Calculated properties

Calculations on substitutional Cd on the Ga site (Cd$_\text{Ga}$) in β-gallium sesquioxide (C2/m) (charge +1, spin 1, on the Ga site with 6 O at a mean 2.00 Å, about Cs symmetry, nucleus: Ga with 4 O at 1.82 to 1.88 Å, 1.88 Å from the atom with the most spin, mean of 2 alike) with PBEsol on HSE06 geometries (remark: the isotropic part lacks core polarization) yield a gallium-69 contact hyperfine constant of -20.8 MHz and a b(⁶⁹Ga) (axial hf term, A∥ = a + 2b) of 0.71 MHz. Calculations on the reaction Si2H6(g) + H* → Si2H5* + H2(g) (exchange with a surface group; the molecule's Si atom gives one of its own H atoms to the leaving group, and takes the surface's) at a surface Ge atom on H-terminated Ge(110) (slab model with a 1.36 nm² lateral cell) with RPBE//r2SCAN+rVV10 (remark: not checked against measurements) yield a surface reaction barrier from the adsorbed reactant, E$_{act}$ of 2.08 eV, a TS energy vs. separated reactants of 2.21 eV, a reverse reaction barrier relative to the adsorbed product state of 2.16 eV and an overall reaction barrier, maximum energy rise from any state to a subsequent state, including product desorption of 2.21 eV. Calculations on an orthorhombic (Pca2_1) Hf$_{0.5}$Zr$_{0.5}$O$_2$(001) ferroelectric capacitor with Mo(110) electrodes at zero bias (8 cation planes thick, ordered alloy, bcc Mo strained to fit the film, abrupt single-domain model, polarization counted from cubic fluorite, with Pt in place of the metal of the electrode's first plane at its top interface, polarized away from the top interface, planes counted from the interface that the polarization points away from) with r2SCAN+rVV10 (remark: not checked against measurements; an electrode reconstructed) yield an average Bader charge of the cations in cation plane 1 of 2.60 e, an average Bader charge of the cations in cation plane 2 of 2.67 e, an average Bader charge of the cations in cation plane 3 of 2.67 e, an average Bader charge of the cations in cation plane 4 of 2.67 e, an average Bader charge of the cations in cation plane 5 of 2.67 e and an average Bader charge of the cations in cation plane 6 of 2.67 e. Calculations on a slab of hexagonal wurtzite AlN(0001) in contact on both sides with the (0001) surface of short-circuited ruthenium electrodes (8 cation planes thick, hcp Ru strained to fit the film, abrupt single-domain model, with 1/3 N added for each outermost cation at its top interface, polarized toward the top interface) with PBEsol on r2SCAN+rVV10 geometries (remark: not checked against measurements) yield an out-of-plane internal field E$_{int}$ in the film (positive if parallel to the polarization) of -0.4 MV/cm. Calculations on the reaction Ru(chd)(CO)3* → Ru(chd)(CO)2* + CO* on Ru(10-15) precovered with 5.9 O per nm² (1.69 nm² cell, chd: 1,3-cyclohexadiene) with r2SCAN+rVV10//rev-vdW-DF2 (remark: the same calculation in rev-vdW-DF2 missed its lab check on clean surfaces' barriers; the layer rearranges into a higher form than its reference, and a lower one may exist; the search may have missed a lower arrangement of the layer; it binds differently on the clean surface) yield a transition-state destabilization relative to the clean surface, both energies referenced to the gas (positive = less stable) of 1.75 eV. Calculations on La/Cl co-doped Hf$_{0.5}$Zr$_{0.5}$O$_2$ (antipolar o-phase, Pbca, 6.25% La on cation sites, 3.12% Cl on anion sites) (fully relaxed, single Hf$_{15}$Zr$_{15}$La$_2$O$_{62}$Cl$_2$ SQS) with r2SCAN+rVV10 yield an effective CN of La of 7.0, a mean bond length of lanthanum atoms of 2.409 Å, an effective CN of Hf of 6.6, a mean bond length of hafnium atoms of 2.139 Å, an effective CN of Zr of 6.7 and a mean bond length of zirconium atoms of 2.156 Å. With r²SCAN, we obtain for the H-vacancy pair (H$_\text{i}$–V$_\text{N}$) in h-boron nitride (experimental lattice constants, q = 0) (remark: the vacancy's electrons may be shared out unevenly) an avg. Bader charge (2 B sites, 3.9 Å from defect center) of 2.21 e. With transition-state theory on r2SCAN+rVV10 with PBEsol's prefactor, we obtain for a chlorine adatom on iridium (110) (remark: this method missed its lab check on barriers; the program warned about an electronic state; the slab's magnetism may be an artefact) a per-path rate constant for hopping in the lowest-barrier direction at 25 °C of 7.5e+07 s⁻¹, a per-path rate constant for hopping in the lowest-barrier direction at 100 °C of 8e+08 s⁻¹, a per-path rate constant for hopping in the lowest-barrier direction at 250 °C of 1.2e+10 s⁻¹ and a per-path rate constant for hopping in the lowest-barrier direction at 400 °C of 5.3e+10 s⁻¹. Calculations on Fe-doped Σ3 (112)[1-10] symmetric tilt grain boundary in bcc Mo (solute swapped for a Mo atom 1.4 Å from the plane of the boundary, one per 0.73 nm² of boundary area) with r²SCAN (remark: this method missed its lab check) yield a segregation energy relative to a substitutional site in bulk Mo (negative = favorable segregation) of -0.13 eV. With B3LYP-D4/C-PCM, we obtain for the third transition state in the aqueous cleavage of the Si-N bond of Si(NH2)F2-N(SiH3)2 (a cluster model of silicon nitride) by HF with HCl (3 further explicit waters, etchant at 1 mol/L, its parts already together, associative path; at this point: H transfer) a d(Si–N) for the bond to the leaving group of 1.868 Å and an absolute value of the imaginary frequency of 517 cm⁻¹. Calculations on the reaction Hf(CH3)3* + F* + CH4(g) → Hf(CH3)4* + HF(g) at a top Hf atom (originally bonded to 6 F) on HfF$_4$ surface with (-111) orientation (periodic surface cell, 1.78 nm² in area) with r2SCAN+rVV10 (remark: not checked against measurements) yield a reaction energy ΔE for taking up the ligand of 3.31 eV. With rev-vdW-DF2, we obtain for SiH$_3$N(CH$_3$)$_2$ adsorbate on Ni/Si-terminated NiSi(111) with a preadsorbed dmap density of 1.9 nm⁻² (1.54 nm² cell, dmap: 1-dimethylamino-2-propoxide) (remark: this method missed its lab check on clean surfaces; an adsorbed state may be short-lived; it may split as it lands; the layer has a lower arrangement that the search missed; the clean surface's cell may differ in width; it binds differently on the clean surface) a ΔΔE_ads vs. clean surface (positive = weaker binding) of 0.21 eV. With RPBE//rev-vdW-DF2, we obtain for Al(N(CH3)2)3 adsorbed on Al-terminated θ-CuAl2(001) precovered with 3.8 N(CH3)2 per nm² (slab area 1.83 × 10⁻¹⁴ cm² per cell) (remark: a rough estimate, and no saddle) an E$_{barrier}$ for adlayer penetration, from the gas phase of 1.19 eV. Calculations on NiCl$_2$/N(CH$_3$)$_2$-covered δ-Ni$_2$Si(100) (b < a < c, Ni-terminated, 3.8 N(CH$_3$)$_2$/nm²) (slab area 1.05 × 10⁻¹⁴ cm² per cell) with optB88-vdW//rev-vdW-DF2 (remark: the same calculation in rev-vdW-DF2 missed its lab check on clean surfaces; the surface itself rearranges; the layer rearranges into a higher form than its reference, and a lower one may exist) yield an energy of adsorption (negative = exothermic) of -3.28 eV and a ΔΔE_ads vs. clean surface (positive = weaker binding) of 0.51 eV. Calculations on an O atom (bonded to 1 In and 2 Ga at 1.88 to 2.23 Å) in amorphous In-Ga-O with In:Ga = 1:1 (quenched, defect-free, sample ID 5) with HSE06 on r2SCAN geometries (remark: such values missed their lab check; a learned potential made the glass) yield a ¹⁷O quadrupole coupling C_Q (eQV_zz/h) of 5.26 MHz. With r2SCAN on HSE06 geometries, we obtain for the Sn-Li pair (Sn$_\text{Ga}$–Li$_\text{Ga}$) in gallium mononitride (charge 0, spin 1/2, about C1 symmetry, nucleus: N with 3 Ga at 1.94 to 1.95 Å and 1 Li at 2.34 Å, with the most spin) (remark: in a test radical the isotropic part was over 25% off the all-electron value) a ¹⁴N isotropic hyperfine coupling constant of 48.7 MHz and an axial part b of the ¹⁴N hyperfine interaction (A∥ = a$_{iso}$ + 2b) of 33.4 MHz. With r2SCAN with half a core hole, we obtain for an O atom (neighbours Ga at 1.85 Å (which has 4 O), Zn at 1.95 Å (4 O), In at 2.16 Å (5 O)) in amorphous InGaZnO_x (In/Ga/Zn molar ratio 3/2/1) (pristine structure from quench run 1, 1 eV line broadening, absolute energy scale set by the measured peak of ZnO) (remark: such values missed their lab check; a learned potential made the glass) an O K-edge onset energy (σ = 0.25 Mb) of 531.40 eV, a centre of gravity of the oxygen K-edge X-ray absorption spectrum over 528–548 eV of 538.74 eV, a position of the 1st of 3 absorption peaks at the O K edge of 534.2 eV, an O K-edge absorption peak energy (2nd of 3 peaks) of 538.0 eV and a position of the 3rd of 3 oxygen K-edge X-ray absorption peaks of 544.9 eV. With rev-vdW-DF2, we obtain for solid Y(C13H28N3)(C5H5)2 (C13H28N3 has SMILES CC(C)N=C([N-]C(C)C)N(C(C)C)C(C)C) (molecular crystal in the P21/c structure, primitive cell of 4 formula units) a mass per unit volume of 1.313 g/cm3 and a lattice parameter along the unique axis of 29.647 Å. With r2SCAN+rVV10, we obtain for the band of the skeletal bend at Si bonded to C and three O (mixed with the symmetric Si-O stretch of O bonded to two Si; the higher in wavenumber of 2 such; one mode per cell) at the reacting site after the step O-H* + SiPh(OMe)3 → O-SiPh(OMe)2* + MeOH on a-SiO$_2$ with 4.1 surface OH sites per nm² (computational cell 1.5 nm² in area) (remark: one small patch, and a learned potential made the glass; the product may have lower forms; less sure, as it couples to atoms that were held) a contribution of the assigned motion to the band of 19 %. Calculations on an O atom (neighbours In at 2.13 Å (which has 6 O), In at 2.15 Å (6 O), In at 2.21 Å (6 O), In at 2.46 Å (6 O)) in glassy In$_2$O$_3$ (pristine structure from quench run 7, 1 eV line broadening, absolute energy scale set by the measured peak of ZnO) with r2SCAN with half a core hole (remark: such values missed their lab check; a learned potential made the glass) yield an O K-edge onset energy (σ = 0.25 Mb) of 531.51 eV, a centre of gravity of the oxygen K-edge X-ray absorption spectrum over 528–548 eV of 538.30 eV, a position of the 1st of 2 absorption peaks at the O K edge of 533.5 eV and an O K-edge absorption peak energy (2nd of 2 peaks) of 538.9 eV. With r2SCAN+rVV10 on rev-vdW-DF2 geometries, we obtain for an ordered monolayer of the sulfonic acid C8H18O3S (R-SO3H → RSO3* + H*, R = octyl, H* on a surface anion) on bare (100)-oriented MgO surface (Γ = 4.55 molecules nm⁻², 2/cell) (remark: this kind of calculation missed its lab check; such changes were mostly too negative) a vacuum level shift ΔE$_{vac}$ on coating, excluding band bending of 1.45 eV. Calculations on a surface Al atom (bonded to 3 N and F; 1.8 Å below the adsorbate-free surface's top heavy atom; one of 2 alike) beside intact adsorbed EtOH on AlN(0001) with 3/4 ML of F (1 ML = one per top-layer Al atom) (adsorbed at a surface density of 1.00 × 10¹⁴ per cm²) with PBEsol ΔSCF on r2SCAN+rVV10 geometries (remark: its lab check passed, but had no case like this; the slab has an unscreened polarization field; the slab's own field lowers the top's lines by roughly 0.55 eV against the substrate's; a bond of the surface opens) yield an Al 2p3/2 chemical shift referenced to the substrate's own Al 2p3/2 line of 0.94 eV. With HSE, we obtain for interstitial H near the interface of SiO2 on Si0.5Ge0.5(001) strained to Si (0.4 Å into the amorphous SiO2 from interface 2, bonded to 1 Si at charge +1, bonded to 1 Si at charge -1, Fermi level at the VBM of Si0.5Ge0.5, against H2 molecules) (remark: one site in one model; not checked against measurements) an E$_f$ (q = -1) of 1.75 eV. Calculations on a free-standing 0.81 nm diameter [100] nanowire of OsSi (Pm-3m) (12 atoms per repeat, as Os6Si6) with PBEsol + non-self-consistent spin-orbit coupling on rescaled r2SCAN geometries (remark: functionals differ widely on its moments; its moments gain little, and may vanish with more k-points) yield a g(E$_F$), electronic density of states per atom at the Fermi level of 0.595 states/(eV atom).